[DFT (r2SCAN)] fcc Ag, Fe_Ag (remark: a doubtful electronic state): local magnetic moment on the solute atom = 3.1 Bohr magnetons, difference in total spin moment between the defective and perfect supercells, M(defect) − M(perfect) = 3.1 Bohr magnetons
[transition-state theory on optB88-vdW//r2SCAN+rVV10] clean (110) surface of tungsten, reaction MoCl5 → MoCl4* + Cl* at a full inhibitor layer of tris(dimethylamino)(methyl)silane (bound by SiMe(NMe2)3 → SiC5H15N2* + C2H6N*; 1.3 per nm²), less one molecule per cell,, 1.48 nm² surface unit cell, gas-phase pressure of 10 Pa (remark: not checked against measurements; other bonds change too; the product can fall back, so it assumes a further step that takes 1 s; with estimated vibrations): log10 of the net rate per site in s⁻¹ at 250 °C, ignoring competing reactions = 1.3, log10 of the net rate per site in s⁻¹ at 400 °C, ignoring competing reactions = 1.2, log10 of the net rate per site in s⁻¹ at 550 °C, ignoring competing reactions = 1.2
[LAK on r2SCAN geometries] amorphous In2O3, In atom (bonded to 6 O; 3.91 Å from the defect) at an O vacancy (charge +2; the missing O was bonded to 3 In; nearest metals In at 2.1 Å, In at 2.1 Å, In at 2.3 Å, In at 3.5 Å and In at 3.6 Å) (remark: such values missed their lab check, which had only other elements; a learned potential made the glass; includes a lasting rearrangement of the glass): quadrupole coupling constant C_Q of ¹¹⁵In = 211 MHz
[optB88-vdW//rev-vdW-DF2] the reaction HCO* → CO* + H* on Al-terminated RuAl(100) (remark: not checked against measurements): ΔE_rxn (species adsorbed separately) = 0.50 eV
[scalar-relativistic CCSD(T)] an isolated pair of neutral Mo and Cs atoms, lowest electronic state found, relative to the separate atoms (remark: not checked against measurements): interaction potential at an internuclear distance of 0.8 Å = 658.9 eV, interaction potential at an internuclear distance of 0.9 Å = 422.7 eV, interaction potential at an internuclear distance of 1 Å = 279.5 eV, interaction potential at an internuclear distance of 1.1 Å = 187.1 eV, interaction potential at an internuclear distance of 1.2 Å = 126.1 eV, interaction potential at an internuclear distance of 1.3 Å = 85.77 eV
[r2SCAN-D4/SMD//B3LYP-D4] wet-etch step in which aqueous NH2O⁻ breaks the Si-H bond of the silicon model cluster SiH(SiH3)2-H, explicit solvation by 3 further H2O, 1 mol dm⁻³ etchant, by an associative mechanism (remark: this method missed its lab check): ΔG‡ at 25 °C (maximum rise in G from the reactants or any prior minimum) = 62.0 kJ mol⁻¹, common logarithm of the transition-state theory (TST) rate per bond per second in 1 molar etchant at 25 °C = 1.9
[LAK on r2SCAN geometries] a-InGaZnO (In:Ga:Zn = 1:2:1), In atom (bonded to 6 O; 2.46 Å from the defect) at interstitial H (charge -1; as a hydroxyl; nearest metals Ga at 2.3 Å, In at 2.5 Å, Ga at 2.6 Å, In at 2.8 Å and Ga at 2.9 Å) (remark: such values missed their lab check, which had only other elements; a learned potential made the glass; it may ionize in a larger cell; metals trap two of the electrons, and in HSE06 such forms are almost never as stable as charge +1; includes a lasting rearrangement of the glass): quadrupole coupling constant C_Q of ¹¹⁵In = 213 MHz
[ωB97X-D3(BJ)] TS of the addition reaction MoO2F2(g) + SiH4(g) → MoH(O)(SiH3O)F2(g), singlet reaction channel: Si-H distance (breaking bond) = 1.72 angstrom, Mayer bond order (MBO) of the Si–H bond being broken = 0.40, distance between the Mo and H atoms of the bond being made = 1.82 angstrom, Mayer bond order of the developing molybdenum–hydrogen bond = 0.54, distance between the Si and O atoms of the bond being made = 1.92 angstrom, Mayer bond order of the developing silicon–oxygen bond = 0.57
[ωB97M-V without VV10//ωB97X-D3(BJ)] gaseous GeCpCl3, name: trichloro(cyclopentadienyl)germane (remark: not checked against measurements): isotropic static electronic polarizability = 18.7 Å³
[r2SCAN+rVV10//rev-vdW-DF2] splitting of Rh(CH2CHCH2)(CO)* into co-products Rh(CO)* and CH2CHCH2* on the (111) face of rhodium (remark: this method puts whole depositions too far uphill; the slab's lower magnetic state isn't used): ΔE_rxn (species adsorbed separately) = 0.05 eV
[DFT (r2SCAN)] InN (indium nitride) in P63mc, substitutional Ca solute on the In site at the (0001) growth fault (I1), net charge -1 e: Bader charge of Ca at the site nearest the fault plane = 1.47 e, d_NN(Ca), site closest to fault plane = 2.3 angstrom, Q_Bader(Ca), far from the fault = 1.47 e, shortest bond length of Ca in the bulk-like region away from the fault = 2.298 angstrom
[r2SCAN on r2SCAN+rVV10 geometries] pristine molybdenum (110) substrate, C atom (in C5O5W; bonded to O and W; one of 2 alike) of the adsorbed product of the step W(CO)6 → W(CO)5* + CO*, adsorbate coverage of 0.89 per nm² (remark: the product may have lower forms): Bader atomic charge q(C) in the electronic ground state = 0.88 e, Bader charge on C in the core-hole state, including the charge of the hole = 0.22 e, ΔN_Bader of the adsorbate (core-hole state minus ground state, overestimates charge transfer) = 0.96
[rev-vdW-DF2] CH3CH* → CH3* + CH* reaction on silicon-terminated IrSi(011) (axes b < a < c): breaking C–C bond length in the transition state = 1.99 angstrom, ν‡ (magnitude of the imaginary frequency, fixed slab) = 529 1/cm, net charge on the adsorbate at the saddle point (Bader partitioning) = -0.51 e, zero-point energy correction to the forward activation energy = -0.11 eV
[HSE06 on r2SCAN geometries] amorphous phase of InGaZnO4 (3 K/ps quench), O atom (bonded to 1 In and 3 Zn; 3.98 Å from the defect) at interstitial H (charge -1; as a hydroxyl; nearest metals Ga at 2.4 Å, Zn at 2.5 Å, Zn at 2.9 Å, Zn at 2.9 Å and Ga at 3.1 Å) (remark: such values missed their lab check; a learned potential made the glass; metals trap two of the electrons, and in HSE06 such forms are almost never as stable as charge +1): ¹⁷O C_Q = 2.28 MHz
[r2SCAN+rVV10] rs-GaN with 4.17 cation% Mg and 4.17 cation% Hf, fully relaxed, single Ga44Mg2Hf2N48 SQS: volume per cation site = 18.98 Å³
[optB88-vdW//rev-vdW-DF2] CH3CCHC(CH3)O/Al3Sc(111) with mixed Al/Sc termination (remark: the same calculation in rev-vdW-DF2 missed its lab check): reaction energy to form it from the gases CH4, H2O and H2 = 3.26 eV
[r2SCAN ΔSCF] monoclinic HfO2 in P21/c, vacancy of Hf next to a vacancy of O, charge -2, on the O site with 3 Hf at 2.04 to 2.14 Å, atom: Hf with 7 O at 2.00 to 2.34 Å, 3.3 Å from the defect (remark: such values missed their lab check, which had only other elements; the frozen core may make Hf's shifts 10 to 20% too large): Hf 4f core-electron binding energy shift (ΔCEBE) relative to the pristine lattice = -0.79 eV, initial-state Hf 4f binding-energy shift with respect to the pristine crystal = -0.79 eV, screening contribution to the Hf 4f binding-energy shift with respect to the pristine crystal = 0.00 eV
[r2SCAN+rVV10] α-cristobalite SiO2(101) with single silanols (one OH per surface Si) at 4.9 per nm², reaction O-H* + SiMe3(OMe) + MeNH2 → O-SiMe3* + MeOH + MeNH2 (first ligand exchange), 1.63 nm² slab cell (remark: this method missed its lab check on barriers; the saddle may be that of another motion): activation energy from the adsorbed state = 1.14 eV, transition state energy with respect to the isolated reactants = -0.54 eV, reverse barrier from the adsorbed products = 1.03 eV, overall barrier height, largest energy difference between any state and a later, higher one, counting desorption = 1.45 eV
[ωB97M-V/SMD//B3LYP-D4] the aqueous cleavage of the Si-Br bond of SiH(SiH3)2-Br (a cluster model of silicon after a halogen's etch) by OH⁻, 3 further explicit waters, etchant at 1 mol/L, direct path with no adduct (remark: this method missed its lab check; rough, as its top isn't a saddle): gas-phase electronic component of the free-energy barrier at 25 °C = -65.4 kJ mol⁻¹, continuum solvation correction ΔΔG_solv to the free-energy barrier at 25 °C = 41.0 kJ mol⁻¹, ΔZPE‡ at 25 °C = 6.6 kJ mol⁻¹, thermal enthalpy part of the Gibbs energy barrier at 25 °C = 0.3 kJ mol⁻¹, entropic barrier −TΔS‡ at 25 °C = 52.0 kJ mol⁻¹
[r2SCAN on r2SCAN+rVV10 geometries] bare (100) face of TiN, N atom (bonded to N and O, and to Ti of the surface) of intact adsorbed N2O, adsorbate coverage of 0.86 per nm² (remark: at best metastable, as a reacted form is lower): Bader atomic charge q(N) in the electronic ground state = -0.11 e, Bader charge on N in the core-hole state, including the charge of the hole = -0.52 e, ΔN_Bader of the adsorbate (core-hole state minus ground state, overestimates charge transfer) = 0.91
[CCSD(T) with measured sublimation enthalpies and rev-vdW-DF2's formation energy of the solid] the reaction 2 Ni(tmeda)Cl2(g) + 4 Si2Cl6(g) → Ni2Si(s) + 2 tmeda(g) + 7 SiCl4(g), tmeda: tetramethylethylenediamine: reaction enthalpy at 298 K = -2.50 eV
[scalar-relativistic r2SCAN] single gas-phase pair of neutral Be and C atoms, Φ = V/V_C, with V_C the bare-nucleus Coulomb repulsion, lowest electronic state found (remark: not checked against measurements): screening function at an interatomic distance of 0.25 Å = 0.307, screening function at an interatomic distance of 0.3 Å = 0.246, screening function at an interatomic distance of 0.35 Å = 0.198, screening function at an interatomic distance of 0.4 Å = 0.161, screening function at an interatomic distance of 0.45 Å = 0.133, screening function at an interatomic distance of 0.5 Å = 0.112
[r2SCAN+rVV10] GaN(0001), with OH on three in four of the top Ga atoms and H2O on the rest, Mo atom (in ClMoO2; bonded to 2 O and Cl, and to 3 O of the surface) of the adsorbed product of the step O-H* + MoO2Cl2 → O-MoO2Cl* + HCl, coverage 0.95 per nm² (remark: the slab has an unscreened polarization field; the surface is metastable, as it has a lower form; the product may have lower forms): distance from Mo to its nearest bonded O neighbour = 1.69 angstrom, largest bond length d(Mo–O) = 1.72 angstrom, molybdenum–chlorine bond length = 2.41 angstrom, smallest r(Mo–O) to a substrate atom = 1.84 angstrom, maximum Mo–O bond distance to the substrate = 2.45 angstrom, height above the topmost non-hydrogen atom of the adsorbate-free surface = 1.3 angstrom
[PBE0-D3(BJ)] gas-phase reaction YHCl2 → YCl2 + H: d(Y-H) to the leaving ligand in the reactant = 1.965 angstrom, total Mayer-Wiberg bond order to the leaving ligand = 0.79, relaxed force constant of the bond that breaks = 130 N/m, atoms-in-molecules (AIM) charge on the leaving ligand in the reactant = -0.66 e, electronic dissociation energy to unrelaxed fragments = 290 kJ mol⁻¹